At the r²SCAN level, an O atom (bonded to 1 In, 1 Ga and 1 Zn; 3.21 Å from the defect) at interstitial H (charge -1; as H on metal; nearest metals In at 1.8 Å, Zn at 2.2 Å, Zn at 2.9 Å, Zn at 2.9 Å and Ga at 3.1 Å) in amorphous In-Ga-Zn oxide (In:Ga:Zn = 1:3:2) (remark: not checked against measurements; a learned potential made the glass; usually not the lowest form at this charge; includes a lasting rearrangement of the glass; without the cell's charged background, about 0.2 eV higher per unit of positive charge; with the core hole its sign may differ) shows an initial-state O 1s binding energy relative to the average for oxygen in the defect-free film of -0.17 eV and an O 1s BE shift (initial state only, same atom, defective minus pristine) of 0.10 eV.
At the r²SCAN level, an O atom (bonded to 2 In, 1 Ga and 1 Zn; 3.35 Å from the defect) at an O vacancy (charge 0; the missing O was bonded to 1 In and 2 Ga; nearest metals In at 1.6 Å, Ga at 1.6 Å, Ga at 2.5 Å, Ga at 3.3 Å and Ga at 3.6 Å) in amorphous InGaZnO4 of low density (4.75 g/cm³) (remark: not checked against measurements; a learned potential made the glass; includes a lasting rearrangement of the glass; with the core hole its sign may differ) shows an initial-state O 1s binding energy relative to the average for oxygen in the defect-free film of 0.49 eV and an O 1s BE shift (initial state only, same atom, defective minus pristine) of 0.00 eV.
At the r²SCAN level, an O atom (bonded to 2 In and 2 Zn; 2.72 Å from the defect) at an O vacancy holding two H (charge +2; as one H on metal and a hydroxyl; the missing O was bonded to 1 In and 3 Zn; nearest metals Zn at 1.9 Å, Zn at 2.0 Å, Zn at 2.4 Å, In at 2.6 Å and Ga at 3.1 Å) in amorphous In-Ga-Zn-O (In:Ga:Zn = 1:1:4) (remark: not checked against measurements; a learned potential made the glass; without the cell's charged background, about 0.2 eV higher per unit of positive charge; with the core hole its sign may differ) shows an initial-state O 1s binding energy relative to the average for oxygen in the defect-free film of 0.54 eV and an O 1s BE shift (initial state only, same atom, defective minus pristine) of 0.58 eV.
At the r²SCAN level, an O atom (bonded to 1 In, 1 Ga and 1 Zn; 2.65 Å from the defect) at an O vacancy (charge +2; the missing O was bonded to 1 In, 1 Ga and 2 Zn; nearest metals Zn at 2.1 Å, Zn at 2.2 Å, In at 2.4 Å, Ga at 2.5 Å and In at 3.0 Å) in amorphous In-Ga-Zn-O (In:Ga:Zn = 2:1:3) (remark: not checked against measurements; a learned potential made the glass; without the cell's charged background, about 0.2 eV higher per unit of positive charge; with the core hole its sign may differ) shows an initial-state O 1s binding energy relative to the average for oxygen in the defect-free film of -0.05 eV and an O 1s BE shift (initial state only, same atom, defective minus pristine) of 0.63 eV.